DFT results

According to detailed balance with unit sticking on r²SCAN+rVV10//rev-vdW-DF2, I adatom on Pt(111) (remark: the same calculation in rev-vdW-DF2 missed its lab check on binding energies) has a log10(kd/s⁻¹) for desorption at 200 °C of -19.9, a log10(kd/s⁻¹) for desorption at 300 °C of -13.9 and a log10(kd/s⁻¹) for desorption at 400 °C of -9.8.
At the detailed balance with unit sticking on r²SCAN+rVV10//rev-vdW-DF2 level, Al/Ru-terminated RuAl(110) with adsorbed AlHF2 (remark: the same calculation in rev-vdW-DF2 missed its lab check on binding energies; the slab's lower magnetic state isn't used) shows a log10(kd/s⁻¹) for desorption at 200 °C of -15.2, a log10(kd/s⁻¹) for desorption at 300 °C of -9.7 and a log10(kd/s⁻¹) for desorption at 400 °C of -5.8.
According to detailed balance with unit sticking on RPBE//rev-vdW-DF2, Al(CH2CHCH2)Cl2 adsorbed on Al-terminated NiAl(100) (remark: the same calculation in rev-vdW-DF2 missed its lab check on binding energies) has a log10(kd/s⁻¹) for desorption at 200 °C of -0.7, a log10(kd/s⁻¹) for desorption at 300 °C of 2.8 and a log10(kd/s⁻¹) for desorption at 400 °C of 5.3.
At the detailed balance with unit sticking on rev-vdW-DF2 level, adsorbed TiF3 on Si–Ti-terminated C54-TiSi2(131) (lattice constants ordered a < b < c) (remark: this method missed its lab check on binding energies) shows a log10(kd/s⁻¹) for desorption at 200 °C of -23.2, a log10(kd/s⁻¹) for desorption at 300 °C of -16.1 and a log10(kd/s⁻¹) for desorption at 400 °C of -11.1.
According to detailed balance with unit sticking on optB88-vdW//rev-vdW-DF2, the NHNH/Ir(100) adsorption system (remark: the same calculation in rev-vdW-DF2 missed its lab check on binding energies) has a log10(kd/s⁻¹) for desorption at 200 °C of -14.7, a log10(kd/s⁻¹) for desorption at 300 °C of -9.0 and a log10(kd/s⁻¹) for desorption at 400 °C of -5.0.
According to detailed balance with unit sticking on r²SCAN+rVV10//rev-vdW-DF2, Al(C2H5)2Cl adsorbed on η2-CuAl(001) terminated by Al and Cu (axes b < c < a) (remark: the same calculation in rev-vdW-DF2 missed its lab check on binding energies) has a log10(kd/s⁻¹) for desorption at 200 °C of -2.9, a log10(kd/s⁻¹) for desorption at 300 °C of 0.7 and a log10(kd/s⁻¹) for desorption at 400 °C of 3.2.